Simulation summary

Crystal; Case; Theory; Remark; Result
clean Ta(110) surface; "surface Ta atom (bonded to 10 Ta, and to 2 Si of the adsorbate; 0.1 Å below the adsorbate-free surface's top heavy atom) beside reacted Si2Cl6 (split into ClSi (on Ta), 5 × Cl (on Ta) and Si (on Ta)), adsorbed at a surface density of 0.81 × 10¹⁴ per cm²"; RPBE ΔSCF on r2SCAN+rVV10 geometries; "its lab check passed, but had no case like this; other products may be lower"; "Ta 4f7/2 binding energy (referenced to the Fermi level, calibrated to one measured line) 21.44 eV; Ta 4f7/2 binding energy shift relative to the substrate peak -0.12 eV"
clean, distorted cubic TaN(100) surface; "surface Ta atom (bonded to H and 5 N; 0.5 Å below the adsorbate-free surface's top heavy atom) beside reacted HI (split into I (on Ta) and H (on Ta)), adsorbed at a surface density of 0.65 × 10¹⁴ per cm²"; PBEsol ΔSCF on r2SCAN+rVV10 geometries; "its lab check passed, but had no case like this; the thin slab distorts; the surface is metastable, as it has a lower form; the slab is probably too thin, so it may be 0.4 eV off; its calibration, in a metal, may not carry over; other products may be lower"; Ta 4f7/2 binding energy (referenced to the Fermi level, calibrated to one measured line) 23.59 eV